We ran r²SCAN+U on tetragonal tin vanadium oxide (SnVO4) (I41md) (temperature: 300) (remark: without scattering by spins) and found that its phonon thermal conductivity κph in the direction where it is highest, from the Boltzmann equation with r2SCAN+U at 300 K is 4.95 W/m·K, its average lattice thermal conductivity of the isotopically pure crystal at 300 K (BTE, r2SCAN+U) is 4.53 W/m·K, its κL along a at 300 K (BTE, r2SCAN+U) is 4.30 W/m·K, its lattice thermal conductivity along the b axis at 300 K (BTE, r2SCAN+U) is 4.30 W/m·K and its lattice thermal conductivity along the c axis at 300 K (BTE, r2SCAN+U) is 4.95 W/m·K.